[scalar-relativistic r2SCAN] isolated system of one neutral hydrogen atom and one neutral sodium atom, lowest-lying electronic state obtained: highest occupied orbital energy (0.25 Å apart) = -4.63 eV, highest occupied orbital energy (0.3 Å apart) = -4.63 eV, highest occupied orbital energy (0.35 Å apart) = -4.62 eV, highest occupied orbital energy (0.4 Å apart) = -4.62 eV, highest occupied orbital energy (0.45 Å apart) = -4.61 eV, highest occupied orbital energy (0.5 Å apart) = -4.60 eV